DFT results

Ni3In2Bi2 (C2/m)
functional: DFT-PBE
shortest interatomic distance: 2.687 Å

hafnium titanate (HfTiO4) (Pc, No. 7)
functional: DFT-PBEsol
shortest interatomic distance: 1.833 Å